- CaMgB₈ (Pmn2₁, no. 31): LDA (remark: doubtful: the gap is so narrow that the bands may be crossed or inverted) calculated direct band gap 1.156 eV
- wurtzite ZnSe, -1% biaxial strain in the (0001) plane: HSE06@PBE calculated direct band gap 2.444 eV; vs experimental value: unstrained ZnSe (wurtzite, P63mc): band gap = 2.83 eV (300 K, direct)
- Be₂Cd₄SeTe₅ (Pmm2, no. 25): PBE0@PBE calculated direct band gap 2.464 eV
- ordered PbS₀.₄Se₀.₆ (R3̄m, no. 166): PBEsol calculated direct band gap 0.344 eV
- Ba2SnTiO6 (P4/mmm): AM05+U calculated direct band gap 2.278 eV
- Mg₂SeSO₈ (Amm2, no. 38): HSE06 calculated direct band gap 5.747 eV
- BaCd₂PAs (P4mm, no. 99): HSE06 calculated direct band gap 1.135 eV
- InGa3Al2P6 (P3m1): HSEsol calculated direct band gap 1.786 eV
- ordered In₀.₅Al₀.₅N (P3m1, no. 156): PBE0@PBE calculated direct band gap 2.391 eV; vs experimental value: In0.5Al0.5N (alloy, wurtzite, P63mc): optical gap = 2.56 eV (film, sputtered on sapphire, degenerate n-type 10^20-10^21 cm-3, Burstein-Moss shifted)
- Al4TeSe2S (P3), +2% biaxial strain in the (0001) plane: MS2 calculated direct band gap 1.460 eV
- Hg2Zn3S4Se (R3m): LDA calculated direct band gap 0.189 eV
- Mg₂ZrTiS₆ (R3, no. 146): HSE06 calculated direct band gap 2.314 eV